HSE run on ZrSiO4 [I41/amd], Y on Zr's site next to a vacancy of O, charge 0, spin 1/2, about Cs symmetry, nucleus: Zr with 8 O at 2.11 to 2.28 Å, 3.66 Å from the atom with the most spin (remark: this charge is never the stable one; the isotropic part lacks core polarization) finished: ⁹¹Zr anisotropic hyperfine coupling constant b (A∥ = a + 2b) = -2.29 MHz
RPBE//rev-vdW-DF2 run on reaction Ni(CH2CHCH2)(Cp)* → Ni(CH2CHCH2)* + (Cp)* on Ni-terminated δ-Ni2Si(100) (axes b < a < c) precovered with 1.9 CH2CHCH2 per nm², surface cell area 1.05 nm² (remark: the layer rearranges into a higher form than its reference, and a lower one may exist) finished: ETS − E(gas-phase reactant) = 0.71 eV
r²SCAN run on Rh-substituting Ge at the [001] symmetric tilt Σ5 (310) grain boundary in CsCl-type RhAl, energetically preferred site, 0.84 nm² of boundary area per solute atom finished: d_min(Ge-Rh) at the Ge solute = 2.39 Å, d_min(Ge-Al) at the Ge solute = 2.64 Å, Bader charge of the germanium solute = -0.59 e, Voronoi volume of the Ge solute = 15.2 Å3
optB88-vdW//rev-vdW-DF2 run on reaction Rh(cod)(Cp)* → Rh(Cp)* + cod* on Rh(111) precovered with 1.3 (Cp) per nm², 1.57 nm² cell, cod: 1,5-cyclooctadiene (remark: the same calculation in rev-vdW-DF2 missed its lab check on clean surfaces' barriers; DFT didn't follow the whole path; the clean surface's value is doubtful) finished: transition-state energy relative to that on the clean surface, both referenced to the gas phase = 0.22 eV